Simulation summary

r²SCAN predicts that the (11-20) facet of AlBSb2 [R3m, No. 160] (8.0 Å film) has a conduction band minimum below the vacuum level of 4.4 eV.